formula, symmetry, system, method, remark, result
isolated Cu adatom on Ru(0001) whose top layer contains Ir at a fraction of 1/4, -, -, r²SCAN+rVV10, the added element's arrangement is assumed, nearest-neighbor Ir distance at the lowest-energy site 2.47 angstrom; height above the topmost atom of the clean surface at the most stable adsorption site 1.92 angstrom; Bader charge at the most stable site 0.14 e; absolute Hirshfeld spin moment of the adatom at its most stable site 0.00 μ_B
amorphous HfO2 film surface carrying 6.7 fluorine atoms per nm², -, "reaction Hf* + F* + CH4(g) → Hf(CH3)* + HF(g) at a top Hf atom (originally bonded to 5 F and 1 O), 1.19 nm² slab cell", r²SCAN+rVV10, "not checked against measurements; one patch of a glass that a learned potential made; the surface is metastable, as it has a lower form", reaction energy of the ligand's uptake 2.35 eV
WSi2, I4/mmm, "Ru in solid solution, chemical potentials bounded by the elemental phases or spontaneous vacancy formation, competing compounds not considered", optB86b-vdW on r²SCAN geometries, not checked against measurements; may not be converged with the cell's size; this route is in doubt, "equilibrium activation energy for diffusion by the interstitial mechanism, relative to its most stable site (W-rich limit) 7.38 eV; equilibrium activation energy for diffusion by the interstitial mechanism, relative to its most stable site (Si-rich limit) 8.30 eV"
LaF3(0001), -, "reaction La* + 3 F* + en(g) → La vacancy + LaF3(en)(g) (en = ethylenediamine) at a top La atom (originally bonded to 9 F), 1.33 nm² slab cell", r²SCAN+rVV10, not checked against measurements, energy change of the overall reaction per etched atom 4.72 eV
non-crystalline Al2O3 layer over a non-crystalline InGaZnO4 underlayer, -, In atom (bonded to 6 O at 2.10 to 2.37 Å; 2.9 Å from the defect's centre; 0.6 Å into the amorphous Al2O3 from the interface) at an O vacancy with added N (charge +2; spin moment 1 μB; 2.5 Å into the amorphous Al2O3 from the interface) in a stack, r²SCAN ΔSCF on HSE06 geometries, atoms' shifts narrowly missed their lab check; one small model of the interface; the mean of any spin-split line; includes a wider rearrangement of the stack; atoms move off their sites; the band offset between the layers probably has the wrong sign, In 3d binding energy shift relative to the average inside the defect-free amorphous InGaZnO4 0.87 eV
SiC, P6_3mc, "Ni_Si at a 90° Si-core Shockley partial on the (0001) basal plane, 4H polytype, Burgers vector 1/3⟨1-100⟩, line along ⟨11-20⟩, glide plane (0001), core structure: glide set, with the double-period reconstruction, one defect per 12.3 Å of line", r2SCAN, this method missed its lab check in Si, "defect–dislocation binding energy at EF = EV + 0.48 eV, positive for attraction 2.74 eV; defect–dislocation binding energy at EF = EV + 2.4 eV, positive for attraction 1.67 eV"
RhCl* + H* → Rh* + HCl* on RhAl(110) (mixed Al/Rh termination), -, -, harmonic transition-state theory on rev-vdW-DF2, this method missed its lab check on barriers, "log₁₀(k1/s⁻¹), forward step, per site with θ = 1 for each adsorbed reactant, T = 200 °C -2.6; log₁₀(k1/s⁻¹), forward step, per site with θ = 1 for each adsorbed reactant, T = 300 °C 0.3; log₁₀(k1/s⁻¹), forward step, per site with θ = 1 for each adsorbed reactant, T = 400 °C 2.3; log10 of the reverse rate coefficient in s⁻¹ per surface site at 300 °C, for unit coverages of the reacting species 11.4"
"bare Si(100), with buckled dimers (p(2×2))", -, "etch step CH3F(g) → CH3 (on 1 Si) + F (on 1 Si) (CH3F breaking its C-F bond), 1.18 nm² cell", transition-state theory on r²SCAN+rVV10, not checked against measurements, log10 of the rate per empty site in s⁻¹ for gas-phase reactant at 1 Torr crossing the barrier at 600 °C 4.0; log10 of the rate constant (s⁻¹) from the adsorbed state at 25 °C 10.8; log10 of the rate constant (s⁻¹) from the adsorbed state at 250 °C 11.5; log10 of the rate constant (s⁻¹) from the adsorbed state at 600 °C 11.9
AlCl adsorbed on Al/Co-terminated CoAl(110), -, slab cell with a surface area of 0.91 nm², RPBE//rev-vdW-DF2, not checked against measurements, "average chemisorption or physisorption energy per adsorbate at 1.1 per nm², negative if bound -2.64 eV; average chemisorption or physisorption energy per adsorbate at 6.6 per nm², negative if bound -2.55 eV; average chemisorption or physisorption energy per adsorbate at 7.7 per nm², negative if bound -2.51 eV; average chemisorption or physisorption energy per adsorbate at 8.8 per nm², negative if bound -2.37 eV; average chemisorption or physisorption energy per adsorbate at 9.9 per nm², negative if bound -2.08 eV"
"freestanding (100)-oriented film of rocksalt MgO (Fm-3m, 8 cation layers thick)", -, "2×2 supercell, 4 H2O adsorbed on each surface per 35 Å² cell", one-shot HSE06 on r²SCAN+rVV10 orbitals and geometries, not checked against measurements, energy relative to the bulk rock salt (Fm-3m) phase and free H2O at 0 K -37.4 meV per cation
amorphous In-Ga-Zn oxide (In:Ga:Zn = 1:1:2), -, "Zn atom (bonded to 5 O at 1.94 to 2.43 Å), defect-free, quenched sample 3", HSE06 on r²SCAN geometries, such values missed their lab check; a learned potential made the glass, ⁶⁷Zn NMR quadrupolar coupling parameter C_Q -27.1 MHz
(110) face of bare molybdenum, -, "ordered monolayer of the phosphonic acid C8H19O3P (R-PO(OH)2 → RPO3H* + ½ H2, R = octyl), coverage 4.77 molecules nm⁻², 1 per surface cell", rev-vdW-DF2, not checked against measurements, "ΔE_rxn per molecule (vs uncoated surface + gas, negative if favourable) -3.43 eV; area-normalised energy of reaction between the uncoated substrate and the vapour (negative when exothermic) -16.3 eV/nm²; work function of the unfunctionalized surface 4.83 eV"
BN, F-43m, "V_B–H_i complex, lowest-energy structure taken separately for each charge", DD-r²SCAN, not checked against measurements, "minimum principal component of the elastic dipole tensor, charge state -2, Fermi level at the valence band maximum (positive for expansion) 3.4 eV; intermediate principal value of the elastic dipole tensor (positive = expansive) for charge state -2, Fermi level at the VBM 9.7 eV; largest principal value of the elastic dipole tensor in charge state -2 with the Fermi level at the VBM (positive for lattice expansion) 9.7 eV"
LiNbO3, R3c, "LiNbO3-type, uniaxial tension along [10-10], other stress components relaxed", HSE06 on r²SCAN geometries, the same calculation in r2SCAN missed its lab check; the functionals may not fail in the same way, theoretical tensile strength (estimated at the strain of the r2SCAN stress peak) 8.27 GPa
GaAs, F-43m, "under a constant hydrostatic pressure of 8 GPa, in tension along [100], other stresses relaxed, stress and strain counted from the hydrostatic state", r2SCAN, -, length of the most stretched Ga–As bond at 12.5% tensile strain 2.431 angstrom; length of the most stretched Ga–As bond at 15% tensile strain 2.445 angstrom; length of the most stretched Ga–As bond at 17.5% tensile strain 2.460 angstrom; length of the most stretched Ga–As bond at 20% tensile strain 2.476 angstrom; length of the most stretched Ga–As bond at 22.5% tensile strain 2.492 angstrom; length of the most stretched Ga–As bond at 25% tensile strain 2.507 angstrom
polar Pca2₁ phase of ZrO2 with 3.12 cat.% Ca and compensating vacancies on 1.56% of O sites, -, "(111) growth plane, +3% biaxial strain, disorder represented by a single quasi-random Zr31CaO63 supercell", r2SCAN, not checked against measurements, calculated bandgap energy (counting any defect levels) 4.04 eV
Ge, Fd-3m, "slip by 1/6[11-2] on the (111) plane, glide-set plane, 2% in-plane biaxial tension", HSE06 on r²SCAN geometries, not checked against measurements, "unstable stacking-fault energy, relaxed only along the normal 1602 mJ/m²; γ-surface energy at the full slip vector, atoms relaxed only perpendicular to the slip plane 73.0 mJ/m²"
formation of W(SiH3)(OH)Cl4 from WOCl4 and SiH4 via gas-phase addition, -, -, ωB97M-V//ωB97X-D3(BJ), "not checked against measurements; a species has a lower, rearranged form", enthalpy of reaction at 298 K 61.8 kJ/mol; molar Gibbs energy change on reaction at 100 °C and a pressure of 1 bar 114.9 kJ/mol; molar Gibbs energy change on reaction at 200 °C and a pressure of 1 bar 129.0 kJ/mol; molar Gibbs energy change on reaction at 300 °C and a pressure of 1 bar 142.9 kJ/mol; molar Gibbs energy change on reaction at 400 °C and a pressure of 1 bar 156.6 kJ/mol
ligand redistribution RuCl2(CO)3(g) + AlH3(g) → RuHCl(CO)3(g) + AlH2Cl(g), -, -, transition-state theory with Eckart tunneling on ωB97M-V//ωB97X-D3(BJ), "not checked against measurements; in ωB97M-V at 300 °C it's limited by collisions, so only an upper bound; overstated, as the saddle lies below the reactants; the pair may be trapped as a complex", base-10 logarithm of the limiting high-pressure rate constant k∞ in cm³ molecule⁻¹ s⁻¹ at 100 °C -9.4; base-10 logarithm of the limiting high-pressure rate constant k∞ in cm³ molecule⁻¹ s⁻¹ at 200 °C -9.3; base-10 logarithm of the limiting high-pressure rate constant k∞ in cm³ molecule⁻¹ s⁻¹ at 300 °C -9.3; base-10 logarithm of the limiting high-pressure rate constant k∞ in cm³ molecule⁻¹ s⁻¹ at 400 °C -9.2
an extra Si atom in amorphous Ta50C25N25, -, "relaxed from the largest voids, mean over sites", r2SCAN, not checked against measurements; a learned potential made the glass; the glass settled further at some sites, solution energy relative to bulk Si 0.67 eV
gas-phase reaction Ru(chd)(CO)2 + Si(CH3)(OSiH3)3 → Ru(Si(OSiH3)3)(CH3)(chd)(CO)2, -, "second reactant: a molecular model of a methyl; surface modeled: a low-k organosilicate; chd: 1,3-cyclohexadiene", PW6B95-D3(BJ)//ωB97X-D3(BJ), not checked against measurements, enthalpy of reaction at 298 K 0.2 kJ/mol
"(2,4-dimethylpentadienyl)(ethylcyclopentadienyl)ruthenium adsorbed on hydroxylated anatase TiO2(001), with 4.7 terminal OH per nm²", -, "adsorbed without dissociation, 0.78/nm²", r²SCAN+rVV10, not checked against measurements; the real surface's reconstruction is left out, "adsorption energy, negative when adsorption is favourable -1.15 eV"
"initially bare Rh(111), after adsorbing 8.0 H per nm²", -, 0.75 nm² cell, r²SCAN+rVV10, from a provisional projection; its electronic state is in doubt; r2SCAN+rVV10's magnetism here may be an artefact, average H-Rh ICOHP for added H at an fcc hollow site bonded to 3 Rh -1.64 eV; H–Rh bond order ⟨ICOBI⟩ for added H with 3-fold Rh coordination in an fcc hollow 0.24
Li2CuAs, P63/mmc, r2SCAN structure, LAK, -, "ρλ along the a axis at constant λ 55.2 ×10⁻¹⁶ Ω m²; resistivity–mean free path product for transport along c, constant-λ approximation 189 ×10⁻¹⁶ Ω m²; ρλ (constant λ, from direction-averaged σ) 72.2 ×10⁻¹⁶ Ω m²"
monoclinic As2Se3, P21/c, interstitial F, r²SCAN+rVV10 with HSE06 band edges, a lower state may be missing; a further charge may be stable, highest stable charge state 1 e; lowest thermodynamically stable charge state -1 e
amorphous indium gallium zinc oxide with an atomic ratio of In:Ga:Zn = 1:2:1, -, "Zn atom (bonded to 5 O at 1.99 to 2.23 Å), quenched, defect-free, sample ID 3", r2SCAN, such values missed their lab check; a learned potential made the glass, ⁶⁷Zn NMR quadrupolar coupling parameter C_Q 19.8 MHz; EFG asymmetry parameter η 0.58
α-quartz SiO2, -, "N_O, charge -1, atom: O with 2 Si at 1.59 to 1.66 Å, 2.8 Å from the defect", PBEsol ΔSCF on r²SCAN geometries, such values missed their lab check, O 1s BE shift vs. pristine crystal -1.47 eV
pristine AlN(10-10), -, "F atom (in F3Si; bonded to Si, and to Al of the surface) of reacted SiF4 (split into F3Si (on Al and N) and F (on Al)), surface concentration Γ = 1.08 nm⁻²", PBEsol ΔSCF on r²SCAN+rVV10 geometries, not checked against measurements; other products may be lower, F 1s binding energy minus that of F bonded to Si in gaseous SiF4 -1.68 eV
bare (0001) surface of α-Al2O3, -, "C atom (bonded to 2 H, N and C; one of 4 alike) of intact adsorbed SiH2(NEt2)2, surface concentration Γ = 0.73 nm⁻²", HSE06 ΔSCF on r²SCAN+rVV10 geometries, "not checked against measurements; partly dissociated, with a bond stretched by over 18%", "core-level C 1s binding-energy shift (relative to C bonded to 2 H, N and C in gaseous SiH2(NEt2)2) -0.58 eV"
an isolated pair of neutral Be and Hg atoms, -, "lowest electronic state found, spin-unrestricted", scalar-relativistic MP2, unlike r2SCAN's, net number of unpaired spins at a separation of 1.4 Å 0.00; net number of unpaired spins at a separation of 1.5 Å 0.00
the aqueous cleavage of the Si-N bond of SiF3-NH2 (a cluster model of silicon nitride) by HF with H3O⁺, -, "3 further explicit waters, etchant at 1 mol/L, its parts already together, an alternative to the lowest path found, associative path", ωB97M-V/C-PCM//B3LYP-D4, this method missed its lab check; ωB97M-V's Si-N barriers are far below those from measured etch rates, activation free energy at 25 °C (largest rise from the reactants or any earlier minimum) 63.7 kJ/mol
"La,Al-codoped polar orthorhombic (Pca2_1) HfO2 with La on 3.12% and Al on 3.12% of the cation sites and compensating vacancies on 1.56% of the O sites", -, "zero pressure, one Hf30LaAlO63 SQS", HSE06 on r²SCAN+rVV10 geometries, not checked against measurements, calculated bandgap energy (counting any defect levels) 5.21 eV